First-principles data

* Sn4TiS4Se6 (P3m1), +1.5% biaxial strain in the (0001) plane: r2SCAN+D3(BJ) average volume per atom 24.6 Å3/atom
* Zr2CoNi (P21/m), biaxial ε∥ = +1%, (001) plane: HISS average volume per atom 16.1 Å3/atom
* KNa2BiBr6 (R3), biaxial ε∥ = +0.8%, (0001) plane: MACE-MPA-0 (machine-learned potential) average volume per atom 35.8 Å3/atom
* LiAgIn2Se3Te (P1): DFT (r2SCAN) average volume per atom 28.7 Å3/atom
* LuSc3C2Cl4 (Pm): r2SCAN+D3(BJ) average volume per atom 18.5 Å3/atom
* Zr3N2 (R3m): DFT (r2SCAN) average volume per atom 14.6 Å3/atom
* Mg2ZnO3 (P3m1): rigid-ion Morse (force field) average volume per atom 11.9 Å3/atom
* Hf3SnSe6Te2 (P2/m): vdW-DF-C09 average volume per atom 26.7 Å3/atom